Simulation summary

ordered Cd0.75Hg0.25Se (space group R3m) by HSE06 → softest optical mode frequency at q = 0 (negative if unstable) 24.04 cm^-1
Rb2SnBrCl3I2 (space group Fmm2) by r2SCAN (remark: doubtful) → hole effective mass (harmonic mean over directions) 0.982 m_0
Zr2N (space group I41/amd) by HSE06 → calculated energy gap 0.00 eV
Hf2ZrTe3S2Se (space group Cm) by rVV10 → average volume per atom 28.3 Å3/atom
Zn2Ge2P2SbAs (space group P1), (001)-plane biaxial strain: +0.8% by r2SCAN (remark: without LO-TO splitting) → highest optical phonon frequency at Γ 361 cm^-1
Ag2SnSb (space group R-3m) by PBEsol → N(E) within ~0.2 eV of E_F 0.376 states/eV per atom, mean carrier speed at the Fermi energy 10.42 10⁵ m/s, polarization-averaged intraband plasma energy 7.369 eV, in-plane Drude plasma frequency 6.834 eV, c-axis Drude plasma frequency 8.336 eV, orientation-averaged ρλ product 10.18 10⁻¹⁶ Ω m²
α-VIr (space group Cmmm), uniaxial strain ε = +1.2% along [010] by WC → N(E) within ~0.2 eV of E_F 0.666 states/eV per atom, mean carrier speed at the Fermi energy 2.706 10⁵ m/s
La2PtNiB2N2 (space group P-4m2) by PBEsol → bulk resistivity at room temperature 27.3 uOhm cm
IrSn2 (space group Fm-3m) by r2SCAN → N(E) within ~0.2 eV of E_F 0.402 states/eV per atom, mean carrier speed at the Fermi energy 8.115 10⁵ m/s
Ir2InPb (space group P4/mmm) by vdW-DF-cx → softest optical mode frequency at q = 0 (negative if unstable) 73.41 cm^-1
KPbIrH6 (space group F-43m) by TASK → m_e* 0.59 m_0
Ba2IrH5 (space group I4mm) by N12-SX (remark: doubtful) → hole effective mass (harmonic mean over directions) 1.196 m_0
InGaAlN3 (space group Cm) by PET-OMAD-S+D3(BJ) (machine-learned potential) (remark: without LO-TO splitting) → highest optical phonon frequency at Γ 703 cm^-1
ScHfTi2C4 (space group P2/m) by r2SCAN → N(E) within ~0.2 eV of E_F 0.274 states/eV per atom
K3Li3P2 (space group R-3m) by PBEsol → average volume per atom 25.9 Å3/atom
Ti2VPd (space group P42/mmc) by HSE06 → average volume per atom 15.0 Å3/atom
SrZnC2O6 (space group R-3), (10-10)-plane biaxial strain: -0.75% by BLYP → average volume per atom 12.4 Å3/atom
MgZn4S3Te2 (space group Imm2), -2% uniaxial strain along [100] by r2SCAN → energy relative to the unstrained structure 2.369 meV/atom, tension-positive uniaxial stress -1.625 GPa
SrAuZn3 (space group I4mm) by PET-OMAD-S (machine-learned potential) (remark: without LO-TO splitting) → highest optical phonon frequency at Γ 170 cm^-1
CsRbAl2S4 (space group C2) by MS0 → calculated min. direct gap 4.195 eV
V4GaC2P (space group P-6m2) by PET-OMAD-S (machine-learned potential) → elastic modulus C44 169.4 GPa, Voigt-Reuss-Hill Poisson ratio ν_VRH 0.239, polycrystalline longitudinal sound velocity 7.584 km/s, transverse sound velocity v_t of the polycrystalline aggregate 4.439 km/s, θ_D from elastic constants 655.0 K
Mg2CuIn (space group Cmmm) by HSE06 → N(E) within ~0.2 eV of E_F 0.226 states/eV per atom, mean carrier speed at the Fermi energy 12.71 10⁵ m/s
NbVMo2 (space group F-43m) by PET-OMAD-S (machine-learned potential) → K_0 208 GPa
MoSi2-type Au2Al (space group I4/mmm) by r2SCAN → average volume per atom 16.4 Å3/atom